1. C6H4F8N2O6 in P-1, no. 2, at 2 GPa: HSE06+D3 lattice parameter a 4.804 Å, b-axis length 6.147 Å, c-axis lattice parameter 8.667 Å, density ρ 2.334 g/cc, average distance from each atom to its closest neighbor 1.257 Å, distance from hydrogen to the closest atom in its first coordination shell 1.086 Å
2. lithium silver fluoride (Li2AgF3) in P-3m1, no. 164, at 4.5 GPa: PBEsol calculated band gap 2.1 eV
3. Ni-Ag-Cu compound Ni2AgCu5 in C2/m, no. 12, -1% biaxial strain in the (010) plane: HSE06 magnetic moment 0.2 μB per atom
4. lutetium platinum germanide (LuPt3Ge) in P4mm, no. 99: HSE06 calculated band gap 0.0 eV
5. Mn5HgS4Se2 in P3m1, no. 156, on the lattice of Cd5HgS4Se2: r2SCAN calculated band gap 0.4 eV
6. HgLi2AcBi2 in P-3m1: HSE06 calculated band gap 0.0 eV
7. Mn2SeTe in Pmmn, no. 59, +2% biaxial strain in the (001) plane: r2SCAN (remark: not the ground state) mean atomic volume 24 Å³ per atom
8. lanthanum nickel oxide (La2Ni2O5) in C2/c, no. 15, at 4 GPa: PBEsol DOS within ~0.4 eV of E_F 0.263 states/eV per atom, near-E_F spin polarization -32.61 %, maximum local spin moment 0.896 μB
9. Ni2Cu in P-3m1: revTPSS magnetic moment 0.3 μB per atom
10. strontium calcium oxide (SrCaO4) in C2, no. 5: PBEsol m_e* 1.16 m_0
11. BaTl2Se2O8 in R-3m, no. 166, +3.6% shear strain between [0001] and [11-20]: DD-r2SCANH calculated minimum vertical band gap 6.993 eV
12. Ag-Au-Zn compound Ag4Au5Zn in P2/m, no. 10, +1% uniaxial strain along [100], other dimensions held: PET-MAD-S 1.6 (machine-learned potential) E_strain 0.722 meV per atom, uniaxial stress (+ tensile, − compressive) 1.319 GPa
13. Sr2BiSbO6 in R-3: HSE06 formation energy from the elements -2.1 eV/atom
14. Y9Al3SO2 in P-3m1, +1.5% uniaxial strain along [0001], other dimensions held: r2SCAN average distance from each atom to its closest neighbor 2.600 Å, distance from aluminum to the closest atom in its first coordination shell 3.430 Å, longest Al–neighbour distance in the first coordination sphere 3.509 Å
15. La-Li compound LaLi5 in F-43m, no. 216: SevenNet-0 (machine-learned potential) longitudinal wave velocity of the polycrystalline aggregate 4.109 km s⁻¹, aggregate shear-wave velocity V_S 2.073 km s⁻¹, elastic-constant Debye temperature T_D 238.9 K
16. yttrium indium gallium nitride (YInGaN3) in Imm2, no. 44: HSE06 calculated minimum vertical band gap 1.793 eV